DFT results

DFT (r2SCAN) run on Bi3GaIn2 [Imm2, orthorhombic] (remark: doubtful) finished: density of states within about 0.2 eV of the Fermi level = 0.056 states/eV per atom
DFT-PBEsol run on WMoC2 [P63/mmc], +1.5% biaxial strain in the (0001) plane, other dimensions held finished: density of states within about 0.2 eV of the Fermi level = 0.306 states/eV per atom, energy relative to the unstrained cell = 12.34 meV/atom, mean in-plane stress, positive in tension = 12.36 GPa
DFT (LDA) run on Al4CuIr2Ni [Cmmm, orthorhombic], uniaxial strain ∥ [010]: -1.2% finished: density of states within about 0.2 eV of the Fermi level = 0.275 states/eV per atom, energy relative to the unstrained cell = 0.645 meV/atom, uniaxial stress, positive in tension = -1.865 GPa
DFT (LDA) run on Pb2HfTaO6 [P4/mmm] finished: density of states within about 0.2 eV of the Fermi level = 0.332 states/eV per atom
DFT-PBE run on N3Nb2Ta [P-6m2, hexagonal] finished: density of states within about 0.2 eV of the Fermi level = 0.089 states/eV per atom
DFT-PBEsol run on RuPtNi2Ge4 [Pm], -0.75% biaxial strain in the (010) plane finished: density of states within about 0.2 eV of the Fermi level = 0.393 states/eV per atom
DFT (LDA) run on GeIrNi3Si3 [Pm, monoclinic] finished: density of states within about 0.2 eV of the Fermi level = 0.272 states/eV per atom
DFT-PBEsol run on NW [P63mc, hexagonal], (0001) in-plane biaxial strain of +3% finished: density of states within about 0.2 eV of the Fermi level = 0.716 states/eV per atom, mean Fermi velocity = 3.657 10⁵ m/s, energy relative to the unstrained cell = 25.76 meV/atom, mean in-plane stress, positive in tension = 11.73 GPa
DFT (r2SCAN) run on Nb3MoN4 [Pmm2], +4.5% uniaxial strain along [010] finished: density of states within about 0.2 eV of the Fermi level = 0.300 states/eV per atom, energy relative to the unstrained cell = 44.90 meV/atom, uniaxial stress, positive in tension = 29.54 GPa
DFT-PBEsol run on Co2TiW [P4/mmm, tetragonal], constrained to the TiWRu2 lattice finished: density of states within about 0.2 eV of the Fermi level = 0.978 states/eV per atom, mean Fermi velocity = 2.560 10⁵ m/s, spin polarisation near the Fermi level = 15.15 %, largest spin moment on one atom = 0.630 μB
DFT (r2SCAN) run on CdLa2Pb [Amm2, orthorhombic] finished: density of states within about 0.2 eV of the Fermi level = 1.204 states/eV per atom, mean Fermi velocity = 1.878 10⁵ m/s
PW91 run on CoMn2NiSb2 [R3m, rhombohedral], (11-20) in-plane biaxial strain of +1.6% (remark: doubtful: the average over energy may be far from the value at the Fermi level itself, and can even change the other way) finished: density of states within about 0.2 eV of the Fermi level = 0.450 states/eV per atom, spin polarisation near the Fermi level = 69.92 %